Relaxed structures from a DFT study of Mo on Si's site near the interface of amorphous SiO2 on monolayer MoS2

They can include metastable forms and reference structures, such as a clean host or a free molecule. Learned potentials proposed many of the starting structures, and made any amorphous part.

A periodic cell (H8Mo17O86S32Si40, charge +1, net moment 1 μB), relaxed in r2SCAN+rVV10:
183
Lattice="12.6898 0 0 0 10.9897 0 0 0 22.2049" pbc="T T T"
S 3.9 0.018 1.44
S 7.078 0.017 1.446
S 2.313 2.77 1.443
S 5.497 2.763 1.441
S 8.67 2.76 1.45
S 11.835 2.765 1.449
S 3.902 5.506 1.446
S 5.495 8.258 1.448
S 0.724 0.017 1.453
S 10.251 0.011 1.452
S 0.731 5.517 1.455
S 7.084 5.506 1.453
S 10.261 5.508 1.464
S 2.322 8.257 1.479
S 8.672 8.263 1.457
S 11.826 8.253 1.467
Mo 0.734 1.849 3.004
Mo 7.08 1.847 3.004
Mo 10.252 1.844 3.009
Mo 3.905 1.853 2.992
Mo 2.318 4.595 3.009
Mo 5.492 4.591 3.001
Mo 8.671 4.588 3.01
Mo 11.84 4.596 3.011
Mo 0.728 7.341 3.02
Mo 3.911 7.336 3.006
Mo 7.087 7.341 3.003
Mo 10.247 7.339 3.021
Mo 2.317 10.101 3.009
Mo 5.487 10.097 3
Mo 8.66 10.088 3.008
Mo 11.834 10.089 3.016
S 3.901 0.035 4.549
S 5.497 8.255 4.545
S 0.732 0.023 4.57
S 7.07 0.018 4.563
S 10.238 0.009 4.558
S 2.323 2.761 4.56
S 5.49 2.762 4.557
S 8.666 2.756 4.568
S 11.842 2.768 4.552
S 0.733 5.508 4.575
S 3.909 5.505 4.561
S 7.079 5.506 4.559
S 10.249 5.502 4.572
S 2.325 8.264 4.566
S 8.658 8.258 4.572
S 11.832 8.257 4.58
H 4.976 9.04 6.676
O 11.165 1.322 7.108
H 11.768 6.608 7.107
O 4.762 9.797 7.235
H 10.809 0.497 7.457
O 11.032 3.919 7.681
H 10.343 8.446 7.73
O 11.08 6.603 7.781
O 9.796 9.243 7.811
O 0.677 2.664 7.911
Si 11.734 2.504 8.038
O 7.294 9.934 8.113
Si 5.725 10.138 8.476
Si 10.882 5.224 8.63
Si 8.508 9.102 8.781
O 5.394 0.665 8.914
O 3.158 2.104 8.87
O 8.106 7.554 9.03
Si 1.598 2.28 9.199
O 9.39 5.277 9.256
O 5.519 3.193 9.487
O 6.673 5.437 9.511
Si 4.6 1.878 9.591
O 11.437 2.184 9.623
O 5.452 9.152 9.731
O 0.98 0.871 9.787
O 12.006 5.099 9.794
Si 8.101 6.132 9.755
O 1.359 3.427 10.346
Si 5.582 4.566 10.322
O 4.123 5.239 10.311
O 8.815 9.706 10.254
Si 12.196 1.027 10.472
O 1.669 6.033 10.461
O 11.251 10.701 10.471
Si 0.625 4.824 10.69
O 3.584 7.726 10.869
Si 4.538 8.987 11.033
O 9.144 1.189 11.124
Si 3.134 6.22 11.109
Si 9.759 10.66 11.111
O 4.383 1.701 11.192
O 3.556 10.255 11.251
O 8.207 6.149 11.387
O 5.932 4.413 11.916
O 12.478 1.452 12.014
O 9.172 3.668 12.102
O 10.614 5.986 12.125
Si 3.78 0.575 12.176
O 6.991 2.144 12.331
Si 8.614 2.149 12.31
O 0.233 4.922 12.292
Si 9.184 5.273 12.298
O 5.537 8.837 12.312
O 0.804 10.056 12.559
O 3.094 5.917 12.714
O 9.803 10.144 12.66
O 2.387 1.14 12.762
O 12.623 7.574 12.796
Si 0.858 0.656 12.93
Si 12.01 6.096 12.916
Si 6.093 3.284 13.057
O 4.814 0.13 13.35
Si 0.766 8.761 13.517
Si 5.827 9.864 13.533
O 7.349 10.388 13.556
O 9.072 1.437 13.71
O 4.696 2.814 13.738
O 2.276 8.213 13.775
Si 8.882 10.808 13.83
O 8.793 5.511 13.895
Si 2.826 6.714 14.096
O 6.98 3.783 14.341
O 0.403 0.859 14.461
O 11.603 5.971 14.532
O 4.225 6.798 14.923
O 5.581 9.092 14.921
O 0.083 9.252 14.921
O 1.667 6.011 15.017
Mo 9.9 6.028 15.243
Si 4.119 2.857 15.261
O 2.851 3.82 15.297
O 9.353 10.304 15.282
O 9.244 7.714 15.446
Si 0.323 10.712 15.611
O 3.681 1.399 15.789
Si 4.889 7.958 15.833
Si 6.835 3.613 15.942
Si 1.876 4.813 16.099
O 5.26 3.468 16.253
Si 9.183 9.121 16.345
O 10.019 4.636 16.439
O 1.733 10.684 16.39
O 7.603 2.288 16.493
O 11.852 0.171 16.601
O 0.563 3.958 16.58
O 7.519 4.882 16.735
O 3.732 8.658 16.719
O 6.029 7.408 16.869
Si 2.75 0.806 16.971
O 7.803 9.278 17.161
O 10.465 8.93 17.279
O 2.541 5.409 17.458
O 9.686 1.12 17.643
O 1.925 1.988 17.694
Si 8.867 4.737 17.656
Si 11.236 0.814 17.941
Si 8.341 1.942 17.907
Si 0.69 3.014 17.93
O 3.686 0.024 18.029
Si 6.684 8.408 17.991
Si 3.866 9.405 18.154
O 12.037 2.182 18.284
O 9.282 6.064 18.437
O 8.791 3.403 18.534
O 12.671 8.465 18.615
O 5.422 9.208 18.638
Si 11.171 9.059 18.742
O 7.421 1.093 18.911
H 6.468 1.202 18.941
Si 2.165 5.234 19.043
O 1.08 4.011 19.142
O 2.7 8.811 19.092
O 11.279 10.65 19.094
O 7.495 7.731 19.21
O 1.47 6.564 19.625
Si 8.949 7.142 19.636
Si 1.28 8.167 19.568
O 10.168 8.215 19.71
O 3.546 4.9 19.81
H 3.569 4.957 20.77
O 0.839 8.807 20.976
O 8.869 6.402 21.052
H 8.031 6.103 21.419
H 1.452 8.757 21.722

A periodic cell (H8Mo17O86S32Si40, charge +2), relaxed in r2SCAN+rVV10:
183
Lattice="12.6898 0 0 0 10.9897 0 0 0 22.2049" pbc="T T T"
S 0.701 0.022 1.502
S 3.874 0.026 1.493
S 7.048 0.024 1.498
S 10.223 0.016 1.499
S 2.289 2.777 1.494
S 5.469 2.771 1.494
S 8.641 2.767 1.499
S 11.81 2.772 1.495
S 0.707 5.524 1.504
S 3.877 5.514 1.498
S 7.054 5.512 1.504
S 10.231 5.515 1.511
S 2.299 8.264 1.531
S 5.467 8.265 1.5
S 8.643 8.27 1.509
S 11.801 8.259 1.515
Mo 0.708 1.856 3.05
Mo 3.878 1.86 3.043
Mo 7.052 1.854 3.053
Mo 10.225 1.85 3.053
Mo 2.292 4.602 3.058
Mo 5.465 4.598 3.052
Mo 8.643 4.595 3.057
Mo 11.813 4.604 3.055
Mo 0.702 7.348 3.067
Mo 3.885 7.343 3.058
Mo 7.058 7.348 3.052
Mo 10.22 7.345 3.066
Mo 2.291 10.108 3.06
Mo 5.459 10.103 3.051
Mo 8.631 10.095 3.055
Mo 11.808 10.095 3.061
S 0.704 0.03 4.614
S 3.875 0.041 4.599
S 7.043 0.025 4.61
S 10.211 0.016 4.596
S 2.296 2.769 4.606
S 5.464 2.769 4.606
S 8.641 2.763 4.612
S 11.816 2.776 4.589
S 0.705 5.514 4.62
S 3.882 5.512 4.611
S 7.053 5.513 4.606
S 10.222 5.508 4.614
S 2.298 8.27 4.614
S 5.472 8.261 4.596
S 8.631 8.264 4.616
S 11.805 8.265 4.622
H 4.831 8.961 6.801
O 11.194 1.284 7.084
H 11.879 6.635 7.198
O 4.698 9.778 7.293
H 10.803 0.48 7.445
O 11.051 3.892 7.649
H 10.347 8.444 7.686
O 11.111 6.582 7.779
O 9.784 9.232 7.751
O 0.693 2.634 7.889
Si 11.75 2.475 8.012
O 7.269 9.877 8.062
Si 5.721 10.116 8.491
Si 10.912 5.191 8.608
Si 8.504 9.078 8.732
O 3.17 2.046 8.843
O 5.434 0.654 8.92
O 8.144 7.524 9.003
Si 1.614 2.235 9.174
O 9.422 5.243 9.241
O 5.507 3.19 9.444
O 6.705 5.411 9.465
Si 4.613 1.861 9.577
O 11.438 2.155 9.592
Si 8.129 6.102 9.722
O 0.98 0.836 9.764
O 12.038 5.048 9.768
O 5.49 9.149 9.77
O 8.806 9.701 10.195
O 1.396 3.388 10.323
Si 5.591 4.565 10.271
O 4.154 5.278 10.255
Si 12.195 0.999 10.444
O 1.688 6.007 10.42
O 11.253 10.672 10.453
Si 0.664 4.785 10.654
O 3.551 7.752 10.828
Si 4.524 8.992 11.038
O 9.149 1.163 11.103
Si 3.151 6.231 11.066
Si 9.753 10.63 11.074
O 4.394 1.714 11.183
O 3.558 10.275 11.235
O 8.232 6.1 11.363
O 5.939 4.412 11.864
O 12.473 1.449 11.98
O 10.66 5.969 12.05
O 9.231 3.626 12.097
Si 3.778 0.591 12.166
Si 9.247 5.229 12.227
Si 8.636 2.113 12.3
O 7.017 2.153 12.326
O 0.275 4.905 12.262
O 5.479 8.814 12.347
O 0.814 10.063 12.535
O 9.77 10.087 12.614
O 3.125 5.924 12.672
O 2.382 1.156 12.751
Si 12.053 6.094 12.841
O 12.641 7.577 12.777
Si 0.853 0.665 12.906
Si 6.119 3.31 13.022
O 4.803 0.143 13.347
Si 0.791 8.77 13.492
Si 5.789 9.859 13.549
O 7.324 10.355 13.555
O 9.08 1.379 13.694
O 4.744 2.839 13.741
O 2.298 8.215 13.735
Si 8.866 10.751 13.796
O 8.94 5.479 13.867
Si 2.838 6.713 14.054
O 7.024 3.87 14.277
O 0.366 0.863 14.428
O 11.568 5.961 14.462
O 1.653 6.004 14.947
O 4.214 6.794 14.918
O 5.535 9.112 14.949
O 0.115 9.249 14.903
O 9.361 10.203 15.229
Si 4.18 2.91 15.267
O 2.897 3.85 15.294
Mo 9.943 5.988 15.254
O 9.244 7.605 15.595
Si 0.356 10.717 15.582
O 3.776 1.457 15.828
Si 4.857 7.954 15.845
Si 6.899 3.683 15.878
Si 1.883 4.833 16.058
O 5.331 3.567 16.224
O 1.802 10.718 16.289
O 7.655 2.343 16.404
Si 9.172 9.113 16.376
O 0.575 3.963 16.527
O 10.141 4.715 16.534
O 11.913 0.14 16.62
O 7.65 4.939 16.652
O 3.696 8.626 16.747
Si 2.787 0.829 16.944
O 6.011 7.405 16.87
O 7.778 9.281 17.151
O 10.451 8.958 17.308
O 2.514 5.466 17.414
O 9.709 1.132 17.552
O 1.921 1.988 17.657
Si 8.903 4.758 17.699
Si 8.357 1.943 17.821
Si 11.25 0.827 17.913
Si 0.697 3.026 17.885
O 3.68 0.024 18.02
Si 6.659 8.408 17.991
O 12.033 2.209 18.239
Si 3.843 9.406 18.165
O 8.787 3.389 18.503
O 9.281 6.051 18.537
O 5.403 9.208 18.641
O 12.65 8.503 18.654
O 7.42 1.068 18.782
H 6.466 1.173 18.806
Si 11.153 9.099 18.775
Si 2.154 5.264 18.999
O 1.082 4.03 19.091
O 2.677 8.843 19.122
O 11.248 10.696 19.101
O 7.484 7.74 19.204
O 1.452 6.578 19.608
Si 1.264 8.181 19.591
O 3.549 4.933 19.744
Si 8.93 7.18 19.684
O 10.144 8.258 19.74
H 3.571 4.939 20.705
O 0.83 8.784 21.02
O 8.829 6.501 21.129
H 7.997 6.133 21.445
H 1.464 8.748 21.747

A periodic cell (H8Mo17O86S32Si40), relaxed in r2SCAN+rVV10:
183
Lattice="12.6898 0 0 0 10.9897 0 0 0 22.2049" pbc="T T T"
S 0.666 0 1.509
S 3.839 0.002 1.502
S 7.014 0 1.508
S 8.607 2.745 1.508
S 11.776 2.75 1.504
S 2.255 2.757 1.504
S 5.435 2.751 1.506
S 0.674 5.502 1.514
S 3.844 5.494 1.515
S 7.018 5.49 1.516
S 10.196 5.494 1.517
S 2.267 8.238 1.546
S 5.432 8.24 1.515
S 8.608 8.248 1.517
S 11.767 8.236 1.522
S 10.188 10.984 1.507
Mo 0.674 1.833 3.061
Mo 3.844 1.837 3.054
Mo 7.019 1.832 3.065
Mo 10.191 1.828 3.064
Mo 2.259 4.581 3.072
Mo 5.43 4.577 3.069
Mo 8.609 4.573 3.067
Mo 11.778 4.581 3.066
Mo 0.667 7.325 3.08
Mo 3.851 7.318 3.077
Mo 7.027 7.326 3.067
Mo 10.186 7.324 3.076
Mo 2.256 10.085 3.07
Mo 5.426 10.081 3.064
Mo 8.599 10.072 3.067
Mo 11.773 10.073 3.07
S 0.668 0.008 4.628
S 3.838 0.019 4.612
S 7.011 0.003 4.624
S 2.261 2.745 4.62
S 5.43 2.744 4.621
S 8.608 2.741 4.626
S 11.781 2.752 4.604
S 0.668 5.492 4.635
S 3.847 5.488 4.632
S 7.022 5.491 4.623
S 10.187 5.487 4.626
S 2.261 8.249 4.631
S 5.439 8.24 4.613
S 8.6 8.243 4.633
S 11.77 8.244 4.635
S 10.178 10.983 4.612
H 4.902 9.06 6.749
O 11.08 1.292 7.138
H 11.826 6.635 7.131
O 4.73 9.836 7.294
H 10.791 0.453 7.516
O 11.014 3.895 7.646
O 11.069 6.588 7.725
O 0.656 2.588 7.841
H 10.324 8.419 7.76
O 9.801 9.231 7.861
Si 11.71 2.483 8.022
O 7.281 9.882 8.105
Si 5.733 10.135 8.519
Si 10.905 5.213 8.596
O 3.16 1.998 8.779
Si 8.503 9.096 8.825
O 5.446 0.664 8.986
Si 1.603 2.214 9.119
O 8.145 7.551 9.121
O 9.445 5.284 9.271
O 5.457 3.213 9.445
O 6.771 5.383 9.506
Si 4.577 1.876 9.581
O 11.458 2.2 9.619
O 0.963 0.833 9.747
O 12.11 5.081 9.662
Si 8.168 6.115 9.837
O 5.469 9.139 9.765
O 1.438 3.4 10.227
O 4.201 5.362 10.216
Si 5.604 4.585 10.278
O 8.763 9.791 10.263
O 1.729 6.018 10.377
Si 12.193 1.018 10.456
O 11.216 10.717 10.459
Si 0.7 4.793 10.588
O 3.531 7.788 10.871
Si 3.168 6.251 11.061
Si 4.526 9.011 11.055
Si 9.732 10.716 11.13
O 9.164 1.258 11.151
O 4.29 1.758 11.178
O 3.563 10.298 11.227
O 8.236 6.141 11.456
O 5.882 4.427 11.874
O 12.492 1.424 11.994
O 10.689 5.908 11.974
Si 3.754 0.606 12.177
O 9.16 3.72 12.201
O 0.322 4.84 12.173
O 6.989 2.181 12.329
Si 8.618 2.21 12.348
O 5.497 8.85 12.349
Si 9.24 5.338 12.445
O 0.751 9.986 12.561
O 3.145 5.915 12.66
O 9.771 10.182 12.671
O 2.348 1.081 12.809
Si 0.815 0.587 12.936
Si 12.036 5.935 12.854
O 12.617 7.455 12.856
Si 6.101 3.339 13.037
O 4.817 0.176 13.325
Si 0.744 8.678 13.518
Si 5.794 9.892 13.56
O 7.323 10.389 13.598
O 9.042 1.46 13.735
O 4.719 2.842 13.732
O 2.282 8.188 13.743
Si 8.854 10.838 13.855
O 9.06 5.706 13.994
Si 2.852 6.695 14.052
O 6.985 3.917 14.283
O 0.294 0.785 14.447
O 11.639 5.546 14.379
O 1.691 5.965 14.942
O 4.238 6.798 14.903
O 0.086 9.177 14.935
O 5.481 9.155 14.953
Si 4.184 2.859 15.268
O 2.907 3.805 15.345
O 9.34 10.37 15.31
Mo 10.272 6.342 15.43
O 9.128 7.797 15.597
Si 0.343 10.641 15.605
O 3.768 1.39 15.78
Si 4.86 7.961 15.843
Si 6.91 3.671 15.883
Si 1.873 4.806 16.062
O 5.35 3.439 16.242
O 1.823 10.658 16.237
O 7.772 2.357 16.332
Si 9.092 9.227 16.41
O 0.582 3.923 16.55
O 11.982 0.074 16.716
O 7.505 4.916 16.742
O 11.352 6.634 16.711
O 3.679 8.581 16.76
Si 2.786 0.777 16.905
O 6.024 7.452 16.873
O 7.678 9.439 17.182
Si 9.041 5.117 17.272
O 2.502 5.459 17.412
O 10.312 9.124 17.428
O 9.756 1.085 17.596
O 1.94 1.942 17.628
Si 8.705 2.293 17.668
O 9.577 3.666 17.739
Si 0.726 2.986 17.895
Si 11.294 0.784 17.985
Si 6.638 8.469 18.002
O 3.652 10.977 18.008
Si 3.803 9.373 18.172
O 12.093 2.156 18.303
O 9.19 6.116 18.513
O 12.609 8.527 18.669
O 5.348 9.191 18.684
Si 11.11 9.116 18.833
O 7.791 2.232 19.006
Si 2.146 5.269 18.999
H 7.209 1.479 19.138
O 1.162 3.968 19.107
O 2.627 8.824 19.122
O 7.483 7.857 19.228
O 11.277 10.703 19.213
H 4.114 4.395 19.606
O 1.398 6.558 19.589
Si 1.212 8.162 19.588
Si 8.906 7.205 19.672
O 10.144 8.256 19.82
O 3.502 5.087 19.864
O 0.809 8.735 21.04
O 8.77 6.514 21.119
H 7.987 5.992 21.319
H 1.442 8.63 21.763

A periodic cell (H8Mo17O86S32Si40, charge -2), relaxed in r2SCAN+rVV10:
183
Lattice="12.6898 0 0 0 10.9897 0 0 0 22.2049" pbc="T T T"
S 0.566 0.056 1.525
S 3.739 0.059 1.522
S 6.913 0.058 1.528
S 10.086 0.05 1.525
S 2.156 2.818 1.524
S 5.336 2.811 1.527
S 8.506 2.805 1.529
S 11.676 2.809 1.525
S 6.92 5.55 1.543
S 10.1 5.549 1.547
S 0.574 5.559 1.542
S 3.745 5.552 1.543
S 5.332 8.295 1.545
S 8.506 8.304 1.544
S 11.666 8.291 1.546
S 2.171 8.29 1.577
Mo 0.574 1.887 3.075
Mo 3.743 1.896 3.07
Mo 6.917 1.888 3.082
Mo 10.089 1.883 3.079
Mo 2.16 4.638 3.095
Mo 5.329 4.633 3.092
Mo 8.511 4.63 3.091
Mo 11.676 4.637 3.091
Mo 0.564 7.382 3.103
Mo 3.751 7.372 3.106
Mo 6.927 7.384 3.094
Mo 10.083 7.379 3.099
Mo 2.152 10.144 3.085
Mo 5.326 10.142 3.083
Mo 8.494 10.129 3.084
Mo 11.673 10.132 3.085
S 10.075 0.049 4.62
S 0.568 0.065 4.639
S 3.733 0.079 4.621
S 6.912 0.062 4.638
S 2.161 2.799 4.633
S 5.329 2.799 4.637
S 8.508 2.796 4.641
S 11.683 2.802 4.614
S 6.923 5.546 4.643
S 10.087 5.543 4.647
S 2.159 8.31 4.649
S 5.338 8.304 4.638
S 0.569 5.549 4.657
S 3.748 5.542 4.654
S 8.501 8.303 4.652
S 11.668 8.307 4.651
H 4.876 9.34 6.663
H 11.928 6.564 6.992
O 11.075 1.246 7.117
O 4.71 10.03 7.319
H 10.793 0.4 7.484
O 11.115 3.852 7.605
O 11.248 6.554 7.675
H 10.317 8.408 7.73
O 0.697 2.459 7.833
O 9.785 9.205 7.88
Si 11.747 2.415 7.994
O 7.246 9.823 8.121
Si 11.057 5.183 8.541
Si 5.723 10.167 8.56
O 3.173 1.818 8.813
Si 8.48 9.046 8.831
Si 1.615 2.068 9.123
O 8.151 7.491 9.114
O 5.541 0.679 9.15
O 9.601 5.294 9.206
O 5.319 3.264 9.459
O 6.97 5.182 9.463
O 11.464 2.136 9.588
O 12.245 5.006 9.614
O 0.928 0.708 9.746
Si 4.569 1.86 9.658
O 5.37 9.115 9.739
Si 8.295 6.039 9.799
O 1.478 3.255 10.228
O 4.484 5.657 10.168
O 1.912 5.837 10.241
Si 5.696 4.61 10.264
O 8.707 9.771 10.26
Si 12.155 0.939 10.438
O 11.163 10.651 10.44
Si 0.817 4.698 10.559
O 3.345 7.876 10.85
Si 3.258 6.288 10.988
Si 4.416 9.042 11.028
Si 9.691 10.672 11.142
O 9.172 1.232 11.196
O 3.519 10.373 11.189
O 4.258 1.808 11.257
O 8.37 6.071 11.406
O 5.907 4.427 11.863
O 10.842 5.786 11.921
O 12.436 1.342 11.977
O 0.495 4.803 12.136
Si 3.693 0.629 12.21
O 9.247 3.683 12.308
O 5.373 8.847 12.328
O 7.046 2.22 12.404
Si 8.676 2.184 12.426
Si 9.378 5.328 12.449
O 3.256 5.906 12.574
O 0.719 9.906 12.577
O 9.725 10.098 12.662
O 2.269 1.055 12.833
Si 0.743 0.514 12.941
Si 12.125 5.766 12.922
O 12.651 7.335 12.976
Si 6.183 3.412 13.08
O 4.733 0.161 13.358
Si 0.778 8.594 13.549
Si 5.729 9.877 13.538
O 7.251 10.383 13.484
O 2.344 8.143 13.684
O 9.057 1.351 13.778
O 4.828 2.896 13.816
O 9.16 5.865 13.927
Si 8.794 10.731 13.853
Si 2.915 6.65 13.974
O 7.064 4.078 14.278
O 11.7 5.197 14.341
O 0.183 0.717 14.438
O 1.757 5.879 14.825
O 4.276 6.757 14.858
O 5.477 9.13 14.936
O 0.248 9.134 14.995
O 9.172 10.163 15.288
Si 4.355 2.943 15.372
O 3.017 3.797 15.458
Mo 10.376 6.262 15.463
Si 0.48 10.617 15.605
Si 4.854 7.926 15.818
O 4.053 1.464 15.937
Si 7.069 3.841 15.892
O 8.921 7.576 15.918
Si 1.908 4.811 16.033
O 2.037 10.779 15.995
O 7.907 2.485 16.244
O 5.505 3.624 16.286
O 11.639 6.941 16.355
O 0.661 3.886 16.538
Si 8.974 9.063 16.466
O 3.651 8.534 16.72
O 7.69 5.025 16.786
Si 2.934 0.791 16.884
O 5.986 7.401 16.856
O 12.279 10.965 16.869
O 9.99 1.185 17.268
O 7.597 9.44 17.307
Si 9.255 5.143 17.355
O 2.449 5.585 17.359
O 10.251 9.217 17.43
O 2.04 1.912 17.615
Si 8.821 2.252 17.577
Si 11.401 0.8 17.94
Si 0.838 2.966 17.886
O 9.525 3.647 17.981
Si 6.588 8.373 18.028
O 3.661 10.891 18.01
Si 3.755 9.282 18.159
O 12.211 2.153 18.324
H 7.505 0.879 18.74
O 9.395 6.101 18.658
O 5.264 9.029 18.733
O 7.899 1.752 18.818
O 12.481 8.56 18.752
Si 2.143 5.353 18.949
Si 10.995 9.197 18.852
O 1.302 3.961 19.078
O 2.519 8.777 19.053
O 7.423 7.669 19.208
O 11.183 10.792 19.212
H 4.244 4.755 19.438
O 1.27 6.547 19.57
Si 1.11 8.158 19.598
Si 8.899 7.196 19.719
O 3.538 5.313 19.772
O 10.004 8.391 19.86
O 0.807 8.729 21.071
O 8.75 6.59 21.205
H 7.97 6.073 21.427
H 1.446 8.578 21.782

A periodic cell (H8Mo17O86S32Si40, charge +1, net moment 1 μB), relaxed in HSE06+D3(BJ):
183
Lattice="12.6898 0 0 0 10.9897 0 0 0 22.2049" pbc="T T T"
S 3.763 0.163 1.547
S 2.179 2.916 1.549
S 11.698 2.91 1.549
S 0.589 0.157 1.552
S 6.936 0.162 1.553
S 10.109 0.154 1.552
S 5.357 2.909 1.552
S 8.529 2.905 1.554
S 3.765 5.65 1.558
S 6.942 5.648 1.563
S 0.596 5.659 1.561
S 10.123 5.651 1.568
S 2.187 8.398 1.589
S 5.356 8.399 1.557
S 8.532 8.415 1.569
S 11.69 8.397 1.565
Mo 0.598 1.99 3.083
Mo 3.767 1.996 3.082
Mo 6.941 1.992 3.091
Mo 10.113 1.988 3.088
Mo 2.182 4.739 3.098
Mo 5.351 4.736 3.094
Mo 8.533 4.731 3.095
Mo 11.702 4.739 3.094
Mo 0.589 7.485 3.103
Mo 3.772 7.475 3.097
Mo 6.951 7.485 3.09
Mo 10.109 7.485 3.103
Mo 2.18 10.244 3.093
Mo 5.349 10.241 3.088
Mo 8.519 10.234 3.094
Mo 11.696 10.233 3.094
S 0.595 0.165 4.628
S 3.762 0.176 4.619
S 6.932 0.164 4.63
S 10.098 0.153 4.613
S 2.183 2.902 4.624
S 5.351 2.904 4.628
S 8.53 2.9 4.631
S 11.706 2.908 4.605
S 3.769 5.647 4.636
S 10.11 5.647 4.632
S 0.592 5.653 4.64
S 6.944 5.65 4.628
S 2.183 8.407 4.632
S 5.361 8.396 4.608
S 8.521 8.403 4.636
S 11.694 8.405 4.638
H 4.875 9.134 6.656
O 11.243 1.263 7.063
H 11.92 6.577 7.076
O 4.689 9.834 7.29
H 10.823 0.473 7.409
O 11.112 3.87 7.628
H 10.347 8.405 7.647
O 11.207 6.561 7.721
O 9.793 9.192 7.742
O 0.744 2.589 7.855
Si 11.801 2.452 7.981
O 7.266 9.828 8.037
Si 5.73 10.098 8.478
Si 10.994 5.185 8.561
Si 8.51 9.052 8.713
O 3.216 1.986 8.833
O 5.492 0.622 8.985
O 8.16 7.504 9.017
Si 1.656 2.183 9.137
O 9.507 5.257 9.19
O 5.531 3.155 9.482
O 6.802 5.322 9.456
Si 4.641 1.827 9.6
O 11.491 2.131 9.561
O 1.007 0.79 9.723
O 12.131 5.04 9.706
Si 8.201 6.067 9.7
O 5.475 9.1 9.726
O 8.805 9.733 10.151
O 1.446 3.341 10.275
Si 5.676 4.529 10.295
O 4.272 5.295 10.281
Si 12.228 0.964 10.407
O 1.788 5.947 10.388
O 11.258 10.66 10.425
Si 0.737 4.747 10.604
O 3.58 7.729 10.882
Si 4.559 8.969 11.027
Si 9.761 10.628 11.05
O 9.183 1.166 11.122
Si 3.22 6.196 11.078
O 4.384 1.69 11.199
O 3.592 10.244 11.233
O 8.3 6.065 11.331
O 12.519 1.385 11.945
O 6.016 4.378 11.889
O 10.731 5.889 11.978
Si 3.795 0.552 12.172
O 9.271 3.613 12.167
O 0.35 4.85 12.203
Si 9.295 5.226 12.246
Si 8.696 2.098 12.347
O 5.551 8.822 12.308
O 7.081 2.139 12.406
O 0.825 9.982 12.531
O 9.769 10.045 12.573
O 3.168 5.87 12.678
O 2.393 1.073 12.773
Si 12.094 5.99 12.817
O 12.656 7.49 12.805
Si 0.862 0.585 12.889
Si 6.194 3.312 13.079
O 4.829 0.114 13.343
Si 0.808 8.689 13.49
Si 5.827 9.843 13.532
O 7.352 10.35 13.568
O 9.157 1.319 13.709
O 2.315 8.146 13.732
O 4.816 2.832 13.779
O 8.984 5.607 13.823
Si 8.906 10.697 13.788
Si 2.873 6.656 14.056
O 7.075 3.888 14.339
O 0.332 0.786 14.394
O 11.596 5.71 14.38
O 4.25 6.761 14.911
O 5.551 9.078 14.915
O 0.151 9.18 14.902
O 1.706 5.941 14.956
Mo 10.02 6.018 15.233
O 9.4 10.09 15.192
Si 4.251 2.879 15.302
O 2.966 3.812 15.336
Si 0.382 10.654 15.556
O 9.134 7.516 15.745
O 3.834 1.425 15.846
Si 4.887 7.93 15.823
Si 6.964 3.647 15.936
Si 1.92 4.778 16.071
O 1.848 10.7 16.21
O 5.396 3.508 16.272
O 7.734 2.293 16.394
Si 9.168 9.054 16.385
O 0.614 3.895 16.509
O 11.973 0.055 16.629
O 10.229 5.006 16.727
O 3.724 8.594 16.723
O 7.683 4.863 16.768
Si 2.812 0.789 16.918
O 6.042 7.403 16.853
O 7.773 9.333 17.155
O 10.441 8.935 17.333
O 2.511 5.409 17.439
O 9.742 1.027 17.507
O 1.941 1.931 17.645
Si 8.444 1.919 17.811
Si 8.962 4.76 17.786
Si 11.278 0.749 17.898
Si 0.709 2.96 17.863
Si 6.676 8.412 17.969
O 3.659 10.962 18.014
Si 3.842 9.361 18.146
O 12.052 2.139 18.203
O 8.975 3.319 18.468
H 6.796 0.589 18.606
O 5.412 9.209 18.61
O 12.645 8.445 18.675
O 9.172 5.921 18.834
Si 11.152 9.05 18.792
O 7.429 1.259 18.862
Si 2.142 5.195 19.022
O 1.088 3.948 19.084
O 2.68 8.776 19.086
O 11.277 10.648 19.107
O 7.495 7.78 19.189
O 1.463 6.526 19.594
Si 1.273 8.125 19.592
Si 8.885 7.201 19.792
O 10.143 8.229 19.762
O 3.466 4.908 19.894
H 3.773 4.01 20.009
O 0.874 8.727 21.021
O 8.703 6.745 21.307
H 7.908 6.295 21.605
H 1.472 8.64 21.772
